At the RPBE level, substitutional Cr (Cr$_{\mathrm{Pt}}$) in face-centered cubic platinum shows a local moment on the solute of 2.6 μB and a change in the total moment from the defect of 0.4 μB.
According to rev-vdW-DF2, the elementary step SiHBr$_2$* + * → SiBr$_2$* + H* on NbSi$_2$(10$\bar{1}$2) with Si termination (remark: not checked against measurements) has a reaction energy (each species adsorbed separately) of -0.24 eV.
According to ωB97X-D3(BJ), gaseous tmeda⁺ (doublet, cation of: tetramethylethylenediamine) has a Hirshfeld charge on each CH3 group of 0.19 e, a Hirshfeld charge on each N atom of -0.03 e, a Hirshfeld charge on each CH2 group of 0.16 e, a Hirshfeld spin population on each CH3 group of 0.05, a Hirshfeld spin population on each N atom of 0.30 and a Hirshfeld spin population on each CH2 group of 0.11.
At the LDA level, the polar Pca2₁ phase of Hf$_{0.5}$Zr$_{0.5}$O$_2$ with 3.12 cat.% Ba and compensating vacancies on 1.56% of O sites ((111) film at +2% biaxial strain, one quasi-random Zr16Hf15BaO63 cell) (remark: not checked against measurements) shows a mean static permittivity (at fixed strain) of 25.2, a static permittivity normal to the film (at fixed strain) of 23.7, a mean optical permittivity of 5.30, a static permittivity along the long axis a (at fixed strain) of 22.0, a static permittivity along b (at fixed strain) of 27.0 and a static permittivity along the polar axis c (at fixed strain) of 26.7.
According to harmonic transition-state theory on optB88-vdW//rev-vdW-DF2, the reaction Mo(NH)Br2* → MoNBr2* + H* on Mo/N-terminated β-Mo2N(001) (remark: the same calculation in rev-vdW-DF2 missed its lab check on barriers; a lower path, on which other bonds change too, may exist) has a log10 of the forward rate constant in s⁻¹ (200 °C) of 2.5, a log10 of the forward rate constant in s⁻¹ (300 °C) of 4.5, a log10 of the forward rate constant in s⁻¹ (400 °C) of 5.9 and a log10 of the backward rate constant in s⁻¹ (300 °C, per site at unit coverages) of 1.4.
According to HSE06 ΔSCF on r2SCAN geometries, an In atom (with a share of the trapped electrons; neighbours O at 2.30, 2.31, 2.53 and 2.61 Å; nearest metal In at 2.99 Å; 3.05 Å from the defect) at interstitial H (charge -1; as a hydroxyl; nearest metals Ga at 2.4 Å, In at 2.4 Å, Zn at 2.5 Å, Zn at 2.7 Å and In at 3.1 Å) in amorphous In-Ga-Zn oxide (In:Ga:Zn = 2:2:1) (remark: not checked against measurements; a learned potential made the glass; metals trap two of the electrons, and in HSE06 such forms are almost never as stable as charge +1; includes a lasting rearrangement of the glass; without the cell's charged background, about 0.2 eV higher per unit of positive charge) has a core-level In 3d binding-energy shift (relative to its element's mean in the defect-free film) of -0.03 eV.
At the scalar-relativistic r2SCAN level, the Ar–W pair (neutral atoms, isolated) (lowest electronic state found, relative to the separate atoms) (remark: not checked against measurements; lacks spin-orbit coupling, which matters here) shows an interaction energy (1.6 Å apart) of 12.67 eV, an interaction energy (1.8 Å apart) of 5.848 eV, an interaction energy (2 Å apart) of 2.957 eV, an interaction energy (2.2 Å apart) of 1.516 eV, an interaction energy (2.4 Å apart) of 0.761 eV and an interaction energy (2.6 Å apart) of 0.389 eV.
According to r2SCAN+rVV10, the band of the Si-N stretch of NH2 bonded to Si (mixed with the motion of the slab's own bonds; 3 modes per cell) at the reacting site before the step N-H* + Hf(OMe)4 → N-Hf(OMe)3* + MeOH on β-Si3N4(0001) with 6.0 NH2 and 6.0 NH per nm² (1.5 nm² cell) (remark: such values missed their lab check in r2SCAN+rVV10) has a harmonic wavenumber (intensity-weighted mean) of 835 cm-1 and a harmonic wavenumber with D in place of H of 792 cm-1.
At the r2SCAN level, the S interstitial solute at the 70° (10 $\bar{6}$ $\bar{4}$ 1)/(8 $\bar{6}$ $\bar{2}$ $\bar{9}$) asymmetric GB in hcp-Ru (site ranked 55 of 76 from the most stable by a learned potential, 0.99 solute atoms per nm²) shows a shortest S-Ru distance of 2.29 Å, a Bader charge of the S solute of -0.62 e and a Voronoi volume of the S solute of 13.8 Å³.
At the rev-vdW-DF2 level, the elementary step SiCl$_2$F$_2$* + * → SiCl$_2$F* + F* on C54-TiSi$_2$(111) with Si termination (remark: not checked against measurements) shows a reaction energy (each species adsorbed separately) of -0.29 eV.
At the HSE06 on r2SCAN+rVV10 geometries level, a 180° ferroelectric domain wall lying in the (10$\bar{1}$0) plane of wurtzite BN (the zigzag inversion boundary IDB*) (remark: not checked against measurements; small changes of the gap are unreliable) shows a calculated band gap (of a single domain, on the supercell's k-mesh) of 6.71 eV, a calculated band gap (with the walls, on the supercell's k-mesh) of 6.65 eV, a valence band edge relative to a single domain's of 0.00 eV and a conduction band edge relative to a single domain's of -0.06 eV.
At the RPBE on PBEsol geometries level, manganese replacing copper at the pure edge (1/2)⟨110⟩ dislocation in cubic copper (No. 225) (Burgers vector 1/2⟨110⟩, line along ⟨112⟩, glide plane (111), one defect per 8.7 Å of line) (remark: the same calculation in r2SCAN missed its lab check) shows a binding energy to the dislocation (positive if they attract) of 0.10 eV.
According to ωB97M(2)//PBE0-D3(BJ), the gas-phase reaction Rh(Me-amd)(cod) + H2 → RhH(cod) + HMe-amd (Me-amd: N,N'-dimethylacetamidinato, cod: 1,5-cyclooctadiene) (remark: not checked against measurements; the saddle lies below the separated products; oxidative addition wasn't searched) has an activation enthalpy at 298 K (one step, from separated reactants) of 74.9 kJ/mol.
At the r2SCAN molecular dynamics level, the recoil ejection of O from the surface of bare ($\bar{1}$11)-oriented monoclinic HfO$_2$ surface (kick along the outward normal to the O atom, which has 3 O-Hf bonds to the surface and lies 0.46 Å below the highest atom, 1.31 nm² cell at 0 K) (remark: not checked against measurements; from the kinematics of one elastic head-on hit from behind, so not a sputtering threshold) shows a minimum He ion energy to give the threshold recoil of 16.2 eV, a minimum Ne ion energy to give the threshold recoil of 10.5 eV, a minimum Ar ion energy to give the threshold recoil of 12.7 eV, a minimum Kr ion energy to give the threshold recoil of 19.3 eV, a minimum Xe ion energy to give the threshold recoil of 26.8 eV and a minimum electron energy to give the threshold recoil of 70.8 keV.
At the transition-state theory on ωB97M-V//r2SCAN+rVV10 with a CCSD(T) cluster correction level, the reaction Si-H* + Si2Cl6 → Si-Si(SiCl3)Cl2* + HCl (ligand exchange on a hydrogen-ended surface; SiCl3 = trichlorosilyl) on H-covered Si(100)-(2×1) at 1 ML (one H per dimer atom) (1.18 nm² cell) (remark: not checked against measurements) shows a log10 of the rate of crossing the barrier in s⁻¹ (from the gas at 1 Torr, per free site, 100 °C) of -19.8, a log10 of the rate of crossing the barrier in s⁻¹ (from the gas at 1 Torr, per free site, 200 °C) of -15.5, a log10 of the rate of crossing the barrier in s⁻¹ (from the gas at 1 Torr, per free site, 300 °C) of -12.6, a log10 of the rate of crossing the barrier in s⁻¹ (from the gas at 1 Torr, per free site, 400 °C) of -10.5, a log10 of the rate constant of crossing the barrier in s⁻¹ (from the adsorbed state, 100 °C) of -15.0 and a log10 of the rate constant of crossing the barrier in s⁻¹ (from the adsorbed state, 200 °C) of -9.0.
According to ωB97M-V//PBE0-D3(BJ), the gas-phase reaction Ge(OiPr)4 → GeH(OiPr)3 + Me2CO (remark: not checked against measurements) has a reaction enthalpy at 298 K of 99.2 kJ/mol, a Gibbs energy of reaction at 298 K and 1 bar of 40 kJ/mol, a Gibbs energy of reaction at 500 K and 1 bar of -1 kJ/mol and a Gibbs energy of reaction at 700 K and 1 bar of -43 kJ/mol.
At the LAK level, tetragonal Ga$_3$Ta$_5$ (No. 140) (r2SCAN structure) shows a mean Fermi velocity of 3.30 ×10⁵ m/s.
At the PBEsol level, wurtzite GaN co-doped with Zn (12.5% of cation sites) and Mo (4.17% of cation sites) (stress-free, one quasi-random Ga40Zn6Mo2N48 cell) (remark: the same calculation in r2SCAN+rVV10 missed its lab check; the gap is narrow, which makes responses unsure) shows an optical permittivity perpendicular to c of 6.84 and an optical permittivity along c of 7.21.
According to transition-state theory on r2SCAN+rVV10, the reaction Si-O + H2O → Si-OH + H-O of one molecule with one Si-O bond in amorphous silicon oxycarbide with 9% C and no H (modelled as Si42C10O64) (at one 1.67 Å bond picked for a low transition state, with the attacked Si bonded to 4 O, and the leaving O to 2 Si at an angle of 133° to the bond) (remark: not checked against measurements; the glass is a bond-switching model; other bonds change too; may be several orders of magnitude too high; no tunnelling or back reaction) has a log10 of the rate per bond in s⁻¹ (in equilibrium with the gas at 1 bar, 25 °C) of 2.7.
According to HSE06 on r2SCAN geometries, an O vacancy (charge +1; the missing O was bonded to 1 In and 3 Ga; nearest metals Ga at 1.8 Å, Ga at 2.1 Å, Ga at 2.5 Å, In at 2.5 Å and Ga at 3.2 Å) in amorphous In-Ga-Zn-O (In:Ga:Zn = 1:4:1) (remark: not checked against measurements; a learned potential made the glass; this form is never the stable one in HSE06) has a standard deviation of the whole ESR pattern from In, Ga and H hyperfine splittings of 138.1 mT, a standard deviation of the whole ESR pattern from In, Ga and H hyperfine splittings (without the nucleus that adds most) of 9.8 mT and a participation ratio of the spin (as a share of a cell of about 170 atoms) of 0.020.
According to LDA, cation-deficient wurtzite GaN with 2.08% of cation sites vacant to compensate Zr on 6.25% of cation sites (stress-free, one quasi-random Ga44Zr3N48 cell) (remark: not checked against measurements) has an electromechanical coupling kt² of 2.5 %.
According to r2SCAN ΔSCF on r2SCAN+rVV10 geometries, a C atom (in C10H9Ru; bonded to H, 2 C and Ru; one of 6 alike) of reacted RuCp2 (split into C10H9Ru (on Al and Ru) and H (on Ru)) on bare RuAl(110) (coverage 1.00 per nm²) (remark: its lab check passed, but had no case like this; other products may be lower) has a core-level C 1s binding energy (from the Fermi level, calibrated to one measured line) of 284.63 eV.
At the HSE06 level, Ca at the Ta position (Ca$_{\mathrm{Ta}}$) in B-tantalum pentoxide (No. 15) (remark: a charge may not be stable; the host's gap is unsure) shows a transition level above valence band (-1/-2) of 1.32 eV, a transition level below conduction band (-1/-2) of 3.44 eV, a transition level above valence band (-2/-3) of 1.54 eV and a transition level below conduction band (-2/-3) of 3.22 eV.
At the PBEsol ΔSCF on r2SCAN+rVV10 geometries level, a C atom (bonded to 3 H and C) of intact adsorbed MeCHO on adsorbate-free Mo(110) (coverage 0.89 per nm²) (remark: not checked against measurements) shows a core-level C 1s binding-energy shift (relative to C bonded to 3 H and C in gaseous MeCHO, after adding the adsorbate-free surface's work function) of -2.06 eV.